{"compound": "diamond cubic elemental silicon", "space_group": "Fd-3m", "system": "N_{Si}-Pt_{Si}, net magnetization 0 μB (q = +1), 1 μB (q = 0)", "method": "HISS", "remark": "one charge is never the lowest (negative U)", "mass-weighted displacement ΔQ between charge states +1 and 0 [amu^½ Å]": 1.73, "maximum atomic displacement between charge states +1 and 0 [angstrom]": 0.10}
{"compound": "rutile germanium(IV) oxide", "space_group": "P42/mnm", "system": "K_{i} defect, μ_i = μ_i(pure element) for every species", "method": "rev-vdW-DF2 with HSE06 band edges", "remark": "a lower state may be missing; not checked against measurements", "defect formation energy E^f for a mid-gap Fermi level [eV]": 6.06, "energetically most favorable charge state, Fermi level halfway between VBM and CBM [e]": 1}
{"compound": "a shorted capacitor of polar (Pca21) HfO2 (111) between Ru(0001) electrodes", "system": "6 cation planes thick, hcp Ru strained to fit the film, abrupt single-domain model, polarization counted from cubic fluorite, with 1/2 F added for each outermost cation at its top interface, polarized away from the top interface", "method": "LDA on r2SCAN+rVV10 geometries", "remark": "not checked against measurements", "normal component of the electric field within the film (negative if directed against the polarisation) [MV/cm]": -1.6}
{"compound": "vapor-phase conversion of Nb(CH3)3F2 and Al(CH3)3 into Nb(CH3)4F and Al(CH3)2F by exchange of ligands", "method": "transition-state theory with Eckart tunneling on PBE0-D3(BJ)//ωB97X-D3(BJ)", "remark": "not checked against measurements", "log10(k_∞/cm³ molecule⁻¹ s⁻¹) at 100 °C": -17.9, "log10(k_∞/cm³ molecule⁻¹ s⁻¹) at 200 °C": -17.3, "log10(k_∞/cm³ molecule⁻¹ s⁻¹) at 300 °C": -16.8, "log10(k_∞/cm³ molecule⁻¹ s⁻¹) at 400 °C": -16.5}
{"compound": "non-crystalline La2O3", "system": "reaction La-O + HBr → La-Br + H-O of one molecule with one La-O bond, at one 2.53 Å bond picked for a low transition state, with the attacked La bonded to 6 O, and the leaving O to 4 La at angles of 98°, 106° and 139° to the bond, in the product", "method": "r2SCAN+rVV10", "remark": "a learned potential made the glass; other bonds change too; the molecule falls apart with no barrier; the attacked bond doesn't fully break", "La(attacked)–O(leaving) distance [angstrom]": 2.48, "La···Br separation of the attacked centre and the guest molecule's Br [angstrom]": 3.20, "interatomic distance between the reacting molecule's Br and the migrating H [angstrom]": 2.54, "leaving O–transferred H separation [angstrom]": 0.98}
{"compound": "periclase (magnesium monoxide)", "system": "Hf_{Mg} defect, net magnetization 1 μB (q = +1), 2 μB (q = 0)", "method": "r2SCAN meta-GGA", "mass-weighted displacement ΔQ between charge states +1 and 0 [amu^½ Å]": 1.44, "maximum atomic displacement between charge states +1 and 0 [angstrom]": 0.11}
{"compound": "Al (aluminium)", "space_group": "Fm-3m", "system": "Cu solute atom at the (111) surface, copper coverage of one atom per 8.5 Å of step, on unreconstructed vicinal (332) with terraces of width 13.1 Å and close-packed B steps exposing triangular microfacets", "method": "GGA-PBEsol", "remark": "the same calculation in r2SCAN+rVV10 missed its lab check", "E_terrace − E_step (total energies at the most stable site of each kind, positive if the step is preferred) [eV]": 0.17, "ΔE_step per unit step length (Cu, terrace → step) [meV/Å]": -20, "log10 enrichment factor of the preferred step site over the preferred terrace site from dilute-limit Boltzmann statistics at 25 °C": 2.9, "log10 enrichment factor of the preferred step site over the preferred terrace site from dilute-limit Boltzmann statistics at 200 °C": 1.8, "log10 enrichment factor of the preferred step site over the preferred terrace site from dilute-limit Boltzmann statistics at 400 °C": 1.3}
{"compound": "oxygen vacancy with 2 nearby Hf replaced by 2 Y, near the interface of monoclinic HfO2(001) with amorphous SiO2", "system": "at a depth of 0.7 Å in monoclinic HfO2 from interface 1", "method": "r2SCAN meta-GGA", "remark": "one site in one model; one charge is only metastable; the same calculation in HSE06 missed its lab check", "CTL (-1/-2) relative to the m-HfO2 VBM [eV]": 5.01}
{"compound": "α-quartz silicon(IV) oxide", "system": "C_{Si}-Va_{O}, net magnetization 1 μB (q = -1), 0 μB (q = -2)", "method": "DD-r2SCAN", "remark": "it has rearranged away from the named sites; such barriers missed their lab check, and real ones can be far lower", "height of the crossing point above the initial-state minimum in the configuration coordinate diagram, electron capture at q = -1 [eV]": 0.01, "activation barrier for capture of an electron at charge -1, Marcus model [eV]": 0.01}
{"compound": "monoclinic ZrO2", "space_group": "P21/c", "system": "Se on O's site, charge +3, spin 1/2, on the O site with 3 Zr at a mean 2.09 Å, about C1 symmetry, nucleus: O with 1 Se at 1.90 Å and 3 Zr at 2.23 to 2.26 Å, 1.9 Å from the atom with the most spin", "method": "DD-PBE0 on HSE06 geometries", "remark": "this charge is never the stable one", "¹⁷O isotropic hyperfine coupling constant [MHz]": -20.9, "anisotropic part b of the ¹⁷O hyperfine interaction (A∥ = a_iso + 2b) [MHz]": -15.5, "e²qQ/h for ¹⁷O [MHz]": -6.22, "∫(ρ↑ − ρ↓) dV over the atom's Voronoi cell [electrons]": 0.085}
{"compound": "wurtzite AlN", "space_group": "P63mc", "system": "Ti on Al's site, charge -1, spin 1, about C3v symmetry, nucleus: Al with 4 N at 1.84 to 1.92 Å, 3.22 Å from the atom with the most spin, mean of 3 alike", "method": "HSE06 hybrid DFT", "remark": "the isotropic part lacks core polarization", "²⁷Al Fermi contact coupling A_iso [MHz]": 2.52, "²⁷Al anisotropic hyperfine constant b (A∥ = a + 2b) [MHz]": -0.29}
{"compound": "Ru (elemental ruthenium)", "space_group": "P63/mmc", "system": "cleavage fracture on a (0001) plane decorated with Co_Ru substitutional defects, Co areal density 5.26 nm⁻², i.e. 1 per 3 in-plane primitive cells, uncharged cell, interlayer spacing 2.13 Å at the cut", "method": "RPBE on rescaled r2SCAN geometries", "remark": "not checked against measurements; may be of another magnetic state", "relaxed work of separation W_sep (both surfaces combined) [J m-2]": 4.62}
{"compound": "amorphous In-Zn mixed oxide with a molar In-to-Zn ratio of 1:5", "system": "Zn atom (bonded to 5 O at 2.00 to 2.24 Å), pristine, quenched model 4", "method": "HSE06 on r2SCAN geometries", "remark": "such values missed their lab check; a learned potential made the glass", "nuclear quadrupole coupling constant C_Q of ⁶⁷Zn [MHz]": 10.1}
{"compound": "3R-moly disulfide", "space_group": "R3m", "system": "Rh_{Mo} defect", "method": "G0W0@r2SCAN + r2SCAN+rVV10 relaxation energies", "remark": "less sure for a partly filled d or f shell; a doubtful quasiparticle; not converged with the cell's size; not checked against measurements", "E(0/1-) - E_VBM [eV]": 0.67}
{"compound": "cubic yttrium sesquioxide", "space_group": "Ia-3", "system": "Al_{Y} defect, charge +2, spin 1, on the Y site with 6 O at a mean 2.28 Å, about C2 symmetry, nucleus: O with 3 Y at 2.24 to 2.34 Å, with the most spin, mean of 2 alike", "method": "r2SCAN on HSE06 geometries", "e²qQ/h for ¹⁷O [MHz]": -12.7, "∫(ρ↑ − ρ↓) dV over the atom's Voronoi cell [electrons]": 0.716}
{"compound": "ordered Mg0.75Cd0.25Te", "space_group": "P-43m", "system": "Ta_{Mg} defect, chemically ordered alloy", "method": "r2SCAN+rVV10 with HSE06 band edges", "maximum stable charge state, q_max [e]": 3, "lowest stable net charge [e]": -1}
{"compound": "InAs (indium monoarsenide)", "space_group": "F-43m", "system": "fully relaxed (110)[1-10] shear deformation", "method": "r2SCAN meta-GGA", "Cauchy shear stress at 1.4% shear strain [GPa]": 0.26, "Cauchy shear stress at 3.5% shear strain [GPa]": 0.65, "Cauchy shear stress at 7% shear strain [GPa]": 1.28, "Cauchy shear stress at 10.5% shear strain [GPa]": 1.87, "Cauchy shear stress at 14% shear strain [GPa]": 2.41, "Cauchy shear stress at 17.5% shear strain [GPa]": 2.88}
{"compound": "HI* → H* + I* on Si-terminated CoSi2(111)", "method": "harmonic transition-state theory on rev-vdW-DF2", "remark": "this method missed its lab check on barriers; probably too high; no saddle, as the path falls straight to the products", "log10 of the forward rate constant in s⁻¹ at 200 °C": 13.0, "log10 of the forward rate constant in s⁻¹ at 300 °C": 13.1, "log10 of the forward rate constant in s⁻¹ at 400 °C": 13.1, "log10 of the site-normalized backward rate constant in s⁻¹ at unit coverages, 300 °C": 1.3, "log10 of the reactive sticking coefficient at 300 °C": -0.1}
{"compound": "grain-boundary diffusion of F along the Σ11 (113)[1-10] symmetric tilt boundary of fcc Ir", "method": "RPBE", "remark": "the same calculation in r2SCAN missed its lab check", "activation energy Q for diffusion parallel to [1-10], incl. any defect formation [eV]": 2.51, "activation energy Q for diffusion parallel to [33-2], incl. any defect formation [eV]": 3.25, "activation energy difference relative to bulk diffusion, along the easiest direction [eV]": -0.30, "lowest grain-boundary diffusion activation energy relative to bulk, including the segregation energy [eV]": -1.37}
{"compound": "amorphous mixed oxide of indium, gallium and zinc in the atomic proportions 1:3:6", "system": "O atom (bonded to 1 Ga and 3 Zn; 3.46 Å from the defect) at an O vacancy holding one H (charge +1; as H on metal; the missing O was bonded to 2 Ga and 2 Zn; nearest metals Zn at 1.8 Å, Ga at 1.9 Å, Ga at 2.4 Å, Zn at 2.4 Å and Ga at 3.5 Å)", "method": "HSE06 on r2SCAN geometries", "remark": "such values missed their lab check; a learned potential made the glass", "¹⁷O C_Q [MHz]": 3.16}
{"compound": "SiC", "space_group": "P63mc", "system": "Ni on Si's site at the Si core of the basal 90° Shockley partial, 4H polytype, Burgers vector 1/3⟨1-100⟩, line along ⟨11-20⟩, glide plane (0001), core structure: glide set, with the single-period reconstruction, one defect per 12.3 Å of line", "method": "dielectric-dependent r2SCAN hybrid on r2SCAN geometries", "remark": "the same calculation in r2SCAN missed its lab check in Si", "E_b to the dislocation (q = -1, E_b > 0 attractive) [eV]": 2.09}
{"compound": "amorphous mixed oxide of indium, gallium and zinc in the atomic proportions 3:1:2", "system": "O atom (bonded to 2 In and 1 Ga; 2.61 Å from the defect) at an O vacancy (charge 0; the missing O was bonded to 3 In and 1 Ga; nearest metals In at 1.9 Å, In at 2.1 Å, In at 2.3 Å, Ga at 2.9 Å and Zn at 3.3 Å)", "method": "HSE06 on r2SCAN geometries", "remark": "such values missed their lab check; a learned potential made the glass", "¹⁷O C_Q [MHz]": 4.64}
{"compound": "clean C54-TiSi2(001)", "system": "C atom (bonded to 3 H and N; C-N 1.46 Å; one of 5 alike) of intact adsorbed SiH(NMe2)3, adsorbed at a surface density of 0.64 × 10¹⁴ per cm²", "method": "r2SCAN ΔSCF on r2SCAN+rVV10 geometries", "remark": "not checked against measurements; the thin slab distorts; the surface is metastable, as it has a lower form; the hole is probably overscreened in this small cell", "chemical shift ΔE_b of the C 1s core level, vacuum-referenced by adding the adsorbate-free surface's work function, relative to C bound to 3 H and N in an isolated HSi(NMe2)3 molecule [eV]": -0.90, "final-state (screening) part of the C 1s shift (relative to C bonded to 3 H and N in gaseous SiH(NMe2)3, after adding the adsorbate-free surface's work function) [eV]": -1.73}
{"compound": "P absorbed interstitially below the ferromagnetic Ni(100) surface", "system": "1.8 phosphorus atoms per nm², in the most stable of the sites lying 2.15 to 4.3 Å under the surface", "method": "rev-vdW-DF2", "maximum host-atom displacement [angstrom]": 0.42, "host strain energy E_strain [eV]": 2.60}